According to r²SCAN, GeSi6C7 (space group P63) has a magnetic moment of 0.0 Bohr magnetons per atom.